AuAg₅Zn₆ (space group P-1, No. 2), neutral antisite Au on the Ag sublattice (Au(Ag)) (site 3 of 3), 24 atoms per supercell / HSE06 (remark: doubtful: the k-mesh, or the interpolation on it, may be too coarse) / DOS within ~0.4 eV of EF: 0.203 states/eV per atom
TiTa₂NbC₄ (space group P4/mmm, No. 123) / r2SCAN+SOC / DOS within ~0.4 eV of EF: 0.308 states/eV per atom
NbAuAl (space group I4mm, No. 107), neutral Nb vacancy (V(Nb)), 27 atoms per supercell / r2SCAN+SOC / DOS within ~0.4 eV of EF: 0.417 states/eV per atom
Au₃Ag₂In₃ (space group P6₃/mcm, No. 193), Zn substituting for Ag (Zn(Ag)), 1 out of 8 / BEEF-vdW / DOS within ~0.4 eV of EF: 0.295 states/eV per atom
Fe₆BGe₂ (space group P-62m, No. 189) / WC / DOS within ~0.4 eV of EF: 0.678 states/eV per atom / spin polarisation near the Fermi level: -44.32 % / max. atomic spin moment ms: 2.218 μ_B / magnetocrystalline anisotropy energy E_MCA (positive favors an easy axis): 0.008 meV atom⁻¹ / magnetocrystalline anisotropy energy density (positive for an easy axis): 0.112 MJ/m³ / orbital moment of the most magnetic element: 0.063 μ_B
Ti₃Mo₂Si₃C₈ (space group P3m1, No. 156), Al substituting for Si (Al(Si)) (site 1 of 3), 16.7% Al doping / rev-vdW-DF2 / DOS within ~0.4 eV of EF: 0.349 states/eV per atom
KRuO₃ (space group R-3, No. 148) / r2SCAN / DOS within ~0.4 eV of EF: 0.371 states/eV per atom
MgHfCu₄ (space group F-43m, No. 216), Pd substituting for Cu (Pd(Cu)), 1 out of 16 / LDA / DOS within ~0.4 eV of EF: 0.474 states/eV per atom